| compound | symmetry | functional | result | lab value |
|---|---|---|---|---|
| CoTiMoS6 | No. 6 | r2SCAN+rVV10 | density 4.27 g/cm³; energy above competing phases 57 meV/atom; states at Fermi level 0.20 per eV per atom | - |
| Hg5GaP2O | No. 2 | r2SCAN+rVV10 | density 9.16 g/cm³; energy above competing phases 81 meV/atom; cohesive energy 2.25 eV/atom; states at Fermi level 0.15 per eV per atom | - |
| Co3SnSi | Pmmm | DFT-r2SCAN | density 8.32 g/cm³; energy above competing phases 309 meV/atom; cohesive energy 4.31 eV/atom; states at Fermi level 0.60 per eV per atom | - |
| Li3NbO4 | C2/m | DFT-r2SCAN | density 3.96 g/cm³; energy above competing phases 8 meV/atom; cohesive energy 5.44 eV/atom | - |
| BaRuBe12 | No. 226 | DFT-r2SCAN | density 3.53 g/cm³; energy above competing phases 270 meV/atom; cohesive energy 3.72 eV/atom; states at Fermi level 0.35 per eV per atom | - |
| GeNb2O5 | No. 2 | DFT-r2SCAN | density 4.64 g/cm³; energy above competing phases 48 meV/atom; cohesive energy 6.35 eV/atom | - |
| Lu2Fe9B | No. 191 | DFT-r2SCAN | density 8.81 g/cm³; cohesive energy 4.83 eV/atom; states at Fermi level 0.507 per eV per atom | - |
| Cs4Bi3O2F15 | No. 25 | DFT-r2SCAN | density 3.89 g/cm³; energy above competing phases 177 meV/atom; cohesive energy 3.46 eV/atom | - |
| In2SiO5 | No. 57 | DFT-r2SCAN | density 4.84 g/cm³; cohesive energy 5.17 eV/atom | - |
| Al2Te3 | No. 14 | r2SCAN+rVV10 | density 4.35 g/cm³; cohesive energy 3.52 eV/atom | Al2Te3 (phase not stated): density = 4.54 g/cm³, cohesive energy = 3.36 eV per atom (heats of formation) |
| CuGaGeP3 | No. 1 | r2SCAN+rVV10 | density 4.43 g/cm³; energy above competing phases 61 meV/atom; cohesive energy 3.86 eV/atom; states at Fermi level 0.09 per eV per atom | - |
| Ti2In | No. 194 | DFT-PBEsol | density 6.51 g/cm³; energy above competing phases 34 meV/atom; states at Fermi level 1.47 per eV per atom | - |
| GaHfN2 | No. 10 | DFT-r2SCAN | density 9.37 g/cm³; cohesive energy 5.94 eV/atom; states at Fermi level 0.136 per eV per atom | - |
| InGaTiO5 | Pnma | DFT-r2SCAN | density 5.93 g/cm³; cohesive energy 5.43 eV/atom | - |
| CoGaSn2Sb3 | P-1 | r2SCAN+rVV10 | density 6.54 g/cm³; energy above competing phases 152 meV/atom; cohesive energy 3.31 eV/atom; states at Fermi level 0.11 per eV per atom | - |
| Cu4Si3 | No. 166 | DFT-r2SCAN | density 5.76 g/cm³; energy above competing phases 145 meV/atom; cohesive energy 4.14 eV/atom; states at Fermi level 0.20 per eV per atom | - |
| Zn4MoN4 | No. 31 | DFT-r2SCAN | density 5.83 g/cm³; energy above competing phases 70 meV/atom; cohesive energy 3.66 eV/atom; states at Fermi level 0.05 per eV per atom | - |
| L12 ZrPt3 | - | DFT-r2SCAN | density 17.27 g/cm³; cohesive energy 6.79 eV/atom; states at Fermi level 0.109 per eV per atom | - |
| NbCoAs2 | Pnma | r2SCAN+rVV10 | density 7.81 g/cm³; cohesive energy 4.76 eV/atom; states at Fermi level 0.605 per eV per atom | - |
| CrFePtCu | No. 2 | DFT-r2SCAN | density 11.43 g/cm³; cohesive energy 4.54 eV/atom; states at Fermi level 0.668 per eV per atom | - |
| YAu4P2F | No. 6 | r2SCAN+rVV10 | density 11.03 g/cm³; energy above competing phases 115 meV/atom; cohesive energy 4.44 eV/atom; states at Fermi level 0.17 per eV per atom | - |
| Ruddlesden–Popper SrTb2Fe2O7 | - | r2SCAN+U+rVV10 | density 7.12 g/cm³; energy above competing phases -9 meV/atom | - |
| Fe2Ga3Al5 | P21 | DFT-r2SCAN | density 4.72 g/cm³; energy above competing phases 43 meV/atom; cohesive energy 3.70 eV/atom; states at Fermi level 0.12 per eV per atom | - |
| Mn4IrAl | Amm2 | DFT-r2SCAN | density 8.68 g/cm³; energy above competing phases 19 meV/atom; cohesive energy 4.29 eV/atom; states at Fermi level 0.50 per eV per atom | - |